With the bands' velocities (r2SCAN, with PBEsol's spin-orbit correction), we obtain for Ta2Si (space group Pnma) (spin-orbit: if heavy) a plasma energy in r2SCAN, with any correction for spin-orbit coupling of 2.87 eV.

With r2SCAN+rVV10, we obtain for MgTeO$_{4}$ (space group P2/c) a formation energy of -1.84 eV per atom.

Calculations on orthorhombic AgInS$_{2}$ with r2SCAN yield a shear modulus of 15 GPa and a Young's modulus of 41 GPa.

With r2SCAN, we obtain for Zr$_{2}$CO (space group R-3m) a phonon-limited resistivity at 300 K along the best direction in r2SCAN, with any correction for spin-orbit coupling of 12.95 μΩ cm.

With BSE on r2SCAN, we obtain for Ba$_{3}$PbCl$_{4}$F$_{4}$ (space group P4mm) (element: Cl, site: Cl2) a depth of the Cl K edge's first peak under the conduction band by the Bethe-Salpeter equation of -1.4 eV and a linear dichroism of the Cl K edge of 0.12 Mb.

Calculations on ScTiO (space group P4/nmm) with r2SCAN yield a formation energy of -2.11 eV per atom.

With r2SCAN, we obtain for Sc$_{3}$AsTe$_{2}$ (space group C2/m) a density of 5.40 g/cm³, an energy above competing phases of 41 meV/atom, a cohesive energy of 4.69 eV/atom and a states at Fermi level of 0.58 per eV per atom.

With r2SCAN, we obtain for Co$_{3}$SnO$_{6}$ (space group P2/m) a density of 6.35 g/cm³ and a cohesive energy of 4.78 eV/atom.

With r2SCAN, we obtain for MnRh$_{4}$Zn$_{3}$ (space group Pmmm) a volume of 13.4 Å³ per atom.

Calculations on In$_{2}$TeS$_{4}$ (space group I4/m) with r2SCAN yield a volume of 26.7 Å³ per atom.

Calculations on Mn$_{3}$Fe (space group Immm) with r2SCAN+rVV10 yield a density of 7.40 g/cm³, an energy above competing phases of 37 meV/atom, a cohesive energy of 3.79 eV/atom and a states at Fermi level of 0.71 per eV per atom.

With r2SCANh, we obtain for Lu$_{2}$MoO$_{6}$ (space group P321) a static dielectric constant of 23.8.

With r2SCAN, we obtain for Cs$_{2}$ZnBr$_{4}$ (space group Pnma) a bulk modulus of 12 GPa.

With HSE06, we obtain for AsTeSe$_{2}$ (space group P1) a formation energy of -0.08 eV per atom.

Calculations on a (01-12) slab of Sc$_{3}$Mo$_{4}$ (space group R-3m) with r2SCAN yield a work function of 3.17 eV.

With r2SCAN with independent particles and r2SCAN's gap, where absorption reaches 1 per μm, we obtain for Tl$_{2}$VF$_{5}$ (space group P4/mmm) (gap: own, wavelength: 193, thickness: 500) (remark: 2.35 eV above the gap) a photon energy at which absorption reaches 1 per μm of 3.53 eV.